Q: What does r2SCAN+rVV10 give for a 3-atom gold cluster on oxygen-covered W(110) (1/2 monolayer, three-fold hollows, 2×1) (minimum-energy surface-parallel geometry)?
A: The shortest Au-Au distance in the cluster is 2.77 Å, the nearest-neighbour distance to surface W is 2.72 Å, the overall charge state of the cluster from Bader charge analysis is -0.96 e, the cluster net spin magnetic moment from Hirshfeld analysis is 0.0 μB and the metal–support adhesion energy of the whole cluster, with the free cluster held in its adsorbed shape (positive if bound) is 7.46 eV.